ZrNi$_{5}$Al$_{4}$ in P4/mmm was studied in DFT-PBEsol, where its density of states within about 0.4 eV of the Fermi level equals 0.568 states/eV per atom.

La$_{5}$Ga$_{2}$ in C2/c was studied in DFT (r2SCAN), where its density of states within about 0.4 eV of the Fermi level equals 1.130 states/eV per atom.

A nickel-for-silicon substitution in A15 trimolybdenum silicide (sublattice concentration 1/8) was studied in OFR2, where its density of states within about 0.4 eV of the Fermi level equals 0.498 states/eV per atom.

In$_{6}$AlP$_{3}$As$_{4}$ in Cm was studied in DFT (r2SCAN), where its density of states within about 0.4 eV of the Fermi level equals 0.411 states/eV per atom.

Within r2SCAN+D3(BJ), a zinc-for-ruthenium substitution in WC-type ruthenium monoboride (Zn doping level: 5.56%) is found to have a density of states within about 0.4 eV of the Fermi level of 0.296 states/eV per atom.

Within rev-vdW-DF2, an indium-for-aluminum substitution in V$_{2}$Ir$_{3}$Al in P4/mmm (sublattice concentration 1/4) is found to have a density of states within about 0.4 eV of the Fermi level of 0.816 states/eV per atom.

Within rVV10, Ta2CS2 in C2/m is found to have a density of states within about 0.4 eV of the Fermi level of 0.266 states/eV per atom.

Within DFT (r2SCAN), Cr3Si-type Nb$_{3}$Si is found to have a density of states within about 0.4 eV of the Fermi level of 1.031 states/eV per atom.